First-principles data

Formula  Case  Functional  Wiberg bond order between yttrium and the ligand's alcohol oxygen  Smallest Y–O_carboxyl WBI  Largest Wiberg bond index between Y and a carboxyl O of the ligand  Lowest Y–H2O bond order (Wiberg)  Largest Y–O(water) Wiberg bond index
uncharged aqueous species [Y(C4H3O6)(H2O)6]  capped square antiprismatic, singlet, ligand bound by 1 alcohol O and 2 carboxyl O, protonated at alcohol O; ligand, in any protonation state: L-tartrate  ωB97M-V/SMD//B3LYP-D4 with no outer waters  0.51  0.34  0.37  0.21  0.28